Formula  Symmetry  Case  Theory  Remark  Result
IrPtAg2  Pmm2  -  revPBE  -  spin polarization around the Fermi energy -4.82 %; maximum site-projected spin moment 0.190 μB
Mg2Zn3O5  R3m  F substituting for O (site 4 of 5), 1 in 15  PBE+D3(BJ)  doubtful: it includes the strain energy of another functional's geometry  energy of substitution 0.23 eV